Simulation summary

r2SCAN+rVV10 run on AsP (space group R-3m), 300 K finished: median speed (heat carriers along the worst direction) = 0.95 km/s, median lifetime (heat carriers along the worst direction) = 56 ps
r²SCAN run on Cd2SnSiP4 (space group I-4) (remark: signs depend on the cell's orientation) finished: second-harmonic coefficient (d14) = 94.0 pm/V, second-harmonic coefficient (d31) = -23.8 pm/V
r²SCAN run on tetragonal β-Bi2O3 finished: percent change of axes for 1 percent of volume (a) = 0.33, percent change of axes for 1 percent of volume (c) = 0.34
r²SCAN run on CrVO4-type InPO4 finished: rms displacement along one axis at 298 K (In) = 0.074 Å, rms displacement along one axis at 298 K (P) = 0.066 Å, rms displacement along one axis at 298 K (O) = 0.086 Å